Formula; System; Functional; Remark; Local s spin magnetization inside the PAW sphere [electrons]; np↑ − np↓ within the atomic PAW sphere [electrons]
amorphous InGaZnO4 (cooled at 3 K/ps); "O atom (neighbours Ga at 1.82 Å (which has 3 O), Ga at 1.85 Å (4 O), In at 2.35 Å (5 O); 2.39 Å from the defect) at an O vacancy holding one H (charge 0; as H on metal; the missing O was bonded to 2 In, 1 Ga and 1 Zn; nearest metals Zn at 1.9 Å, Ga at 1.9 Å, In at 2.0 Å, In at 2.4 Å and Zn at 3.2 Å)"; r2SCAN; "a learned potential made the glass; it may ionize in a larger cell; this form is never the stable one in HSE06"; 0.003; 0.049